aqueous conversion of [Fe(C10H13N2O8)(H2O)] (distorted octahedral, sextet, ligand bound by 2 amine N and 3 carboxyl O, protonated at carboxyl O) to [Fe(C10H13N2O8)(H2O)] (pentagonal bipyramidal, sextet, ligand bound by 2 amine N and 4 carboxyl O, protonated at carboxyl O), ligand, in any protonation state: ethylenediaminetetraacetate
functional: r2SCAN-D4/SMD//B3LYP-D4 with no outer waters
remark: not checked against measurements
standard Gibbs energy change at 25 °C: -9.8 kJ/mol

the aqueous cleavage of the Sc-O bond of Sc(OH)2(H2O)-OSc(OH)2(H2O) (a cluster model of Sc2O3) by F⁻, 3 further explicit waters, etchant at 1 mol/L, a path on which the metal first binds the new group
functional: PBE0-D3(BJ)/SMD//B3LYP-D4
remark: this method missed its lab check; the metal has fewer neighbors than in many solids, so may react far more easily than its film; the metal may hold too few waters; ωB97M-V's barriers on metals are below measured ones; forms with a further bridge, which can be much lower, were left out
Gibbs energy barrier at 25 °C (largest rise from the reactants or any minimum reached first): 32.3 kJ/mol
log10 of the Eyring rate per bond in s⁻¹ (25 °C, 1 mol/L of etchant): 7.1

amorphous InZnO_x (In/Zn = 1/2), Zn atom (bonded to 4 O; 2.38 Å from the defect) at an O vacancy (charge 0; the missing O was bonded to 4 Zn; nearest metals Zn at 1.6 Å, Zn at 1.7 Å, Zn at 1.8 Å, Zn at 2.4 Å and Zn at 3.4 Å)
functional: DFT (r2SCAN)
remark: not checked against measurements; a learned potential made the glass; with the core hole its sign may differ
initial-state Zn 1s binding-energy shift (relative to its element's mean in the defect-free film): 0.06 eV
initial-state Zn 1s binding-energy shift (relative to the same atom without the defect): 0.18 eV

bare Al(111) surface, band of the C-H stretch of CH3 bonded to N (mixed with the antisymmetric C-H stretch of CH3 bonded to N; the higher in wavenumber of 2 such; 2 modes per cell) at the reacting site after the step SiMe3(NMe2) → SiMe3* + NMe2*, in-plane cell area of 1.1 nm²
functional: rev-vdW-DF2
remark: the product may have lower forms
mean length of the stretching bonds: 1.111 Å